Simulation summary

Compound	Symmetry	Case	Method	Result	expt.
Rb2AuH5	I4mm	-	HSE06	cell length a 5.998 Å; unit cell dimension c 9.006 Å; ρ 3.823 g/cm³; mean distance to the closest neighbouring atom 2.015 Å; shortest center-to-vertex distance in the Rb coordination polyhedron 3.008 Å; longest center-to-vertex distance in the Rb coordination polyhedron 3.181 Å	-
TiNb2Mo3	Cmmm	-	r2SCAN	cell length a 4.523 Å; length of lattice vector b 13.55 Å; unit cell dimension c 3.203 Å; ρ 8.825 g/cm³; mean distance to the closest neighbouring atom 2.758 Å	-
La2AsSe	P4/mmm	-	r2SCAN	cell length a 4.351 Å; unit cell dimension c 6.137 Å; ρ 6.170 g/cm³; mean distance to the closest neighbouring atom 3.069 Å	-
CoNi2	Fmmm	-	r2SCAN	cell length a 3.463 Å; length of lattice vector b 3.464 Å; unit cell dimension c 10.57 Å; ρ 9.237 g/cm³; mean distance to the closest neighbouring atom 2.449 Å; mean Co–neighbor distance (12 nearest neighbors) 2.461 Å	-
AuAg2In	P4/mmm	-	r2SCAN	cell length a 4.116 Å; unit cell dimension c 4.342 Å; ρ 11.91 g/cm³; mean distance to the closest neighbouring atom 2.910 Å	-
Bi2S3	R-3c	+1.6% uniaxial strain along [0001]	HSE06	cell length a 7.178 Å; unit cell dimension c 18.83 Å; ρ 6.097 g/cm³; mean distance to the closest neighbouring atom 2.753 Å; shortest center-to-vertex distance in the Bi coordination polyhedron 2.753 Å; longest center-to-vertex distance in the Bi coordination polyhedron 2.890 Å	unstrained Bi2S3 (orthorhombic, Pnma): density = 6.78 g/cm³ (298 K)
TaRuAs	F-43m	+3% biaxial strain in the (111) plane	r2SCAN	cell length a 6.009 Å; ρ 10.95 g/cm³; mean distance to the closest neighbouring atom 2.542 Å; shortest center-to-vertex distance in the Ta coordination polyhedron 2.535 Å; longest center-to-vertex distance in the Ta coordination polyhedron 2.624 Å; out-of-plane strain normal to (111) -2.636 %	-
hexagonal zirconium monoxide	-	-	r2SCAN	cell length a 5.284 Å; unit cell dimension c 3.193 Å; ρ 6.918 g/cm³; mean distance to the closest neighbouring atom 2.184 Å; shortest center-to-vertex distance in the O coordination polyhedron 2.144 Å; longest center-to-vertex distance in the O coordination polyhedron 2.264 Å	-
Ni3Sn	I4/mmm	-3% biaxial strain in the (110) plane	r2SCAN	cell length a 3.794 Å; unit cell dimension c 6.849 Å; ρ 9.956 g/cm³; mean distance to the closest neighbouring atom 2.555 Å; shortest center-to-vertex distance in the Sn coordination polyhedron 2.555 Å; longest center-to-vertex distance in the Sn coordination polyhedron 2.774 Å	-
InAl3P3As	Pmm2	-0.75% biaxial strain in the (001) plane	r2SCAN	cell length a 3.951 Å; length of lattice vector b 3.951 Å; unit cell dimension c 11.36 Å; ρ 3.407 g/cm³; mean distance to the closest neighbouring atom 2.406 Å; shortest center-to-vertex distance in the In coordination polyhedron 2.526 Å	-
MgPb3S2Se2	Pmm2	-	r2SCAN	cell length a 4.147 Å; length of lattice vector b 5.948 Å; unit cell dimension c 8.450 Å; ρ 6.915 g/cm³; mean distance to the closest neighbouring atom 2.877 Å	-
GaBNAs	P-6m2	-	r2SCAN+D3(BJ)	cell length a 3.276 Å; ρ 4.383 g/cm³; mean distance to the closest neighbouring atom 1.891 Å; shortest center-to-vertex distance in the B coordination polyhedron 1.891 Å; longest center-to-vertex distance in the B coordination polyhedron 1.891 Å	-
SnBi4S7	P-3m1	-1.2% uniaxial strain along [11-20]	r2SCAN+rVV10	cell length a 4.025 Å; unit cell dimension c 22.17 Å; ρ 6.344 g/cm³; mean distance to the closest neighbouring atom 2.777 Å; shortest center-to-vertex distance in the S coordination polyhedron 2.715 Å; longest center-to-vertex distance in the S coordination polyhedron 2.987 Å	-
MgCd2S3	P3m1	+3.6% biaxial strain in the (0001) plane	PBEsol	cell length a 4.233 Å; unit cell dimension c 9.661 Å; ρ 3.825 g/cm³; mean distance to the closest neighbouring atom 2.506 Å; shortest center-to-vertex distance in the Cd coordination polyhedron 2.539 Å; longest center-to-vertex distance in the Cd coordination polyhedron 2.559 Å	-
4H-silicon carbide	P63mc	-	r2SCAN	cell length a 3.077 Å; unit cell dimension c 10.07 Å; ρ 3.225 g/cm³; mean distance to the closest neighbouring atom 1.884 Å; shortest center-to-vertex distance in the Si coordination polyhedron 1.883 Å; longest center-to-vertex distance in the Si coordination polyhedron 1.894 Å	a = 3.08 Å (4H, may contain about 1 at% Al, X-ray diffraction), density = 3.2 g/cm³ (4-layer polytype, ceramic, sintered, mixed 4H/6H, powder with 1.69 wt% O)
strontium orthogermanate	P21/m	at 4 GPa	r2SCAN	cell length a 5.609 Å; length of lattice vector b 5.673 Å; unit cell dimension c 6.927 Å; ρ 5.000 g/cm³; mean distance to the closest neighbouring atom 1.949 Å	-